## monoclinic HfO2, substitutional Tc on the Hf site, charge -1, spin 1, about C1 symmetry, nucleus: O with 2 Hf at 2.03 to 2.10 Å and 1 Tc at 2.09 Å, 2.09 Å from the atom with the most spin
hybrid DFT (HSE06) results
net p spin on the atom (in its PAW sphere): 0.012 electrons

## hexagonal La2O3 in P-3m1, F on O's site next to Zr on La's site, charge +1, spin 1/2, on the O site with 6 La at a mean 2.73 Å, about C1 symmetry, nucleus: O with 1 Zr at 2.14 Å and 3 La at 2.31 to 2.37 Å, 2.14 Å from the atom with the most spin
DD-PBE0 on HSE06 geometries results
isotropic ¹⁷O hyperfine coupling a: -6.47 MHz
axial ¹⁷O hyperfine coupling b (A∥ = a + 2b): -6.24 MHz
net spin on the atom (in its Voronoi cell): 0.074 electrons

## cubic Y2O3, Ni_{i} center
DD-RSH-CAM results
distance from the Ni atom to its nearest neighbour, O (charge -2): 1.84 Å
distance from the Ni atom to its nearest neighbour, O (charge -3): 1.85 Å

## Cl loss from SiH3Cl* to give SiH3* and Cl* on the Si-terminated (10-12) facet of NbSi2 already carrying 13.7 Si adatoms per nm², surface cell area 1.53 nm²
r2SCAN+rVV10//rev-vdW-DF2 results
remark: the same calculation in rev-vdW-DF2 missed its lab check on clean surfaces' barriers; the layer has a lower arrangement that the search missed; it binds differently on the clean surface
energy of the transition state less that on the clean surface, both relative to the gas: 1.10 eV